Crystal & Space group & Method & Result & lab value \\
\hline
Mo2Pt3Ag3 & Amm2 & MACE-MPA-0 (machine-learned potential) & formation enthalpy 0.19 eV atom⁻¹ & - \\
rock-salt MgSe & Fm-3m & HSE06 & calculated energy band gap 2.65 eV & MgSe (zinc blende, F-43m): band gap 4.05 eV (300 K) \\